Q: What does DFT-LDA give for Ta3Mo (Pmma) (remark: doubtful: it includes the strain energy of another functional's geometry)?
A: The formation enthalpy is -0.08 eV atom⁻¹.

Q: What does r2SCAN+SOC give for CaYCu2Ge2 (P-3m1) (remark: doubtful: it includes the strain energy of another functional's geometry)?
A: The formation enthalpy is -0.65 eV atom⁻¹.

Task: estimate the r2SCAN meta-GGA result for Y2MnS4 (Fd-3m) (remark: doubtful: it includes the strain energy of another functional's geometry).
Answer: formation enthalpy -2.03 eV atom⁻¹

Q: What does SevenNet-0 (machine-learned potential) give for Au2Ag8In (C2/m)?
A: The formation enthalpy is -0.04 eV atom⁻¹.

Q: What does GGA-PBEsol give for SnGe4Si7 (Cm)?
A: The formation enthalpy is 0.06 eV atom⁻¹.

Task: estimate the LAK result for BaSrFe4Se8 (P4/m) (remark: not the ground state; doubtful: it includes the strain energy of another functional's geometry).
Answer: formation enthalpy -0.74 eV atom⁻¹

Q: What does PET-OMat-S (machine-learned potential) give for LaCuAu2 (Cmcm)?
A: The formation enthalpy is -0.55 eV atom⁻¹.

Q: What does r2SCAN-L give for In4Bi (C2/m) (remark: doubtful: it includes the strain energy of another functional's geometry)?
A: The formation enthalpy is 0.04 eV atom⁻¹.